At the DFT-PBEsol level, Al4BSb2As3 in Imm2 shows an energy of mixing from Al4BSb5 and Al4BAs5 in the Imm2 structure of 34.78 meV/atom.